Task: estimate the r2SCAN ΔSCF result for an O atom (neighbours Ga at 1.85 Å (which has 4 O), Ga at 1.99 Å (5 O), In at 2.23 Å (6 O), In at 2.47 Å (5 O); 3.33 Å from the defect) at an O vacancy (charge +2; the missing O was bonded to 2 Ga and 1 Zn; nearest metals Zn at 2.3 Å, Ga at 2.5 Å, Ga at 2.7 Å, In at 3.3 Å and Ga at 3.8 Å) in low-density amorphous InGaZnO4 (5.24 g/cm³) (remark: not checked against measurements; a learned potential made the glass; includes a lasting rearrangement of the glass; without the cell's charged background, about 0.2 eV higher per unit of positive charge).
Answer: O 1s binding energy relative to the average for oxygen in the defect-free film -0.01 eV